DFT results

amorphous InGaZnO₄ with a low mass density of 5.53 g cm⁻³, In atom (with a share of the trapped electrons; neighbours O at 2.06, 2.15 and 2.49 Å; nearest metal Zn at 2.56 Å; 1.89 Å from the defect) at an O vacancy holding one H (charge -1; as H on metal; the missing O was bonded to 1 In and 2 Zn; nearest metals Zn at 1.2 Å, In at 1.9 Å, Zn at 2.1 Å, Ga at 3.1 Å and Zn at 3.7 Å)
functional: r²SCAN
remark: not checked against measurements; a learned potential made the glass; metals trap two of the electrons, and in HSE06 such forms are almost never as stable as charge +1; includes a lasting rearrangement of the glass; without the cell's charged background, about 0.2 eV higher per unit of positive charge; with the core hole its sign may differ
initial-state In 1s binding-energy shift (relative to its element's mean in the defect-free film): 0.10 eV
initial-state In 1s binding-energy shift (relative to the same atom without the defect): 0.31 eV